Calculated properties

r2SCAN with HSE06 band edges run on In3GaO6 (space group R-3), interstitial H finished: transition level above valence band (+1/0) = 2.97 eV, transition level below conduction band (+1/0) = 0.02 eV
r2SCAN with HSE06 band edges run on BaAl(BO3)F2 (space group P-62c), F vacancy, in the growth that favours it most (remark: further charges may be stable) finished: formation energy with Fermi level at valence band top (charge +1) = -4.21 eV, formation energy with Fermi level at valence band top (charge 0) = 1.84 eV, formation energy with Fermi level at valence band top (charge -1) = 8.31 eV
HSE06 run on monoclinic BaBi2F8 (space group C2/m), (100) facet, terminated by 2 F over F, from the bulk band edges finished: electron affinity = 2.41 eV
HSE06 run on orthorhombic ZrSnS3 (space group Pnma), In_Sn center finished: transition level above valence band (+1/0) = 0.69 eV, transition level below conduction band (+1/0) = 0.83 eV, transition level above valence band (0/-1) = 0.79 eV, transition level below conduction band (0/-1) = 0.74 eV
r2SCAN+U run on tetragonal CuMnSbO6 (space group P4_2nm), (100) facet, terminated by 3 O over CuMnSb, pattern: 1 of 2 that end so finished: surface energy = 1.26 J/m2
r2SCAN run on monoclinic Ca3CuIrO6 (space group C2/c), (110) facet, terminated by CaO over O, from the bulk band edges finished: electron affinity = 3.49 eV
r2SCAN+rVV10 run on Ba6ZrS8 (space group Fm-3m), (210) surface, ending in S over 2 Ba (out of Ba4S2) and S, from the bulk band edges finished: ionization energy = 4.42 eV
HSE06 run on hexagonal La3MgAlS7 (space group P6_3), Ca_La center finished: transition level above valence band (+1/-1) = 0.43 eV, transition level below conduction band (+1/-1) = 2.94 eV
r2SCAN run on tetragonal La10S19 (space group P4_2/n), (100) facet, terminated by S over La2S2 finished: outer atoms move out from slab middle (S) = 0.21 Å
r2SCAN with HSE06 band edges run on orthorhombic copper zinc silicon selenide (space group Pmn2_1), N_Se center, site 2a at 0 0.68 0.35 (remark: further charges may be stable) finished: unpaired electrons (charge 0) = 1, unpaired electrons (charge -1) = 0.00
DD-RSH-CAM run on orthorhombic Sr2ZnO3 (space group Pnma), Sr_i center (remark: further charges may be stable) finished: transition level above valence band (+2/+1) = 5.67 eV, transition level below conduction band (+2/+1) = 0.11 eV, transition level above valence band (+1/0) = 5.75 eV, transition level below conduction band (+1/0) = 0.03 eV
HSE06 run on NaBaP3O9 (space group P212121), interstitial H finished: transition level above valence band (+1/-1) = 4.11 eV, transition level below conduction band (+1/-1) = 3.34 eV